Simulation summary

Crystal; Symmetry; Case; Theory; Remark; Result
triclinic Si5CGe4; P1, No. 1; As-for-Ge substitution (AsGe) (site 4 of 4), 1 out of 12; PBEsol; -; substitution energy 0.42 eV
B2 NiMn; Pm-3m, No. 221; Ge-for-Mn substitution (GeMn), 1 out of 16; r2SCAN+rVV10; -; "N(E) within ~0.4 eV of E_F 0.519 states/eV per atom; spin polarization near the Fermi level -41.65 %; total spin magnetic moment of the cell 72.21 μ_B; largest atomic spin magnetic moment 3.878 μ_B"
tetragonal Fe2Ni3Cu intermetallic; P4/mmm, No. 123; (110) surface, 10.5 Å thick film; r2SCAN+rVV10; doubtful: it includes the strain energy of another functional's geometry; surface energy σ 2.70 J/m2
tetragonal TiSiO4(100); P-42_1m, No. 113; 10.9 Å thick film; PBEsol+DMFT; -; "highest long-lived on-site d-electron moment in the paramagnetic (PM) phase 0.022 μ_B; max. d-shell μ_inst 1.184 μ_B"